Simulation summary

When Mo3RuIrPt (Amm2) (at 8 GPa) is calculated with DFT (r2SCAN), the average volume per atom is 14.5 Å^3/atom.